- SnSe(010) [Cmcm] on a GaP(110) substrate: r²SCAN+rVV10 work of separation 0.40 J/m², closest atomic contact across the interface 2.92 Å, interfacial dipole shift -0.27 eV
- CdO(100) on a WSe$_2$(0001) substrate: r²SCAN+rVV10 work of separation 0.53 J/m², closest atomic contact across the interface 3.02 Å, interfacial dipole shift 0.06 eV
- ScNiBi(110) on an As$_2$Se$_3$(010) substrate: r²SCAN+rVV10 work of separation 1.20 J/m², closest atomic contact across the interface 2.35 Å, interfacial dipole shift -0.57 eV
- TiTe$_2$(0001) on a Te(10$\bar{1}$0) substrate: r²SCAN+rVV10 (remark: this method failed a lab check: work of separation) work of separation 0.25 J/m²
- 4H SiC(11$\bar{2}$0) on a MgSiN$_2$(010) substrate: r²SCAN+rVV10 work of separation 4.34 J/m², closest atomic contact across the interface 1.79 Å, interfacial dipole shift 1.96 eV
- Cr(110) on N-ended Ti3AlN(001) (antiperovskite structure): r²SCAN+rVV10 work of separation 3.10 J/m², work of adhesion (limited to the metal's work of cohesion) 3.10 J/m², contact angle 91 degrees, interfacial separation 2.02 Å
- Sr(111) on Ta2C(01−12) (anti-CdI2 structure): r²SCAN+rVV10 work of separation 1.90 J/m², work of adhesion (limited to the metal's work of cohesion) 0.86 J/m², contact angle 0 degrees, interfacial separation 2.35 Å
- Ti$_2$InN(0001) on a CrO$_2$(101) substrate: r²SCAN+rVV10 work of separation 5.78 J/m², closest atomic contact across the interface 1.92 Å, work function difference (film minus the substrate) -1.18 eV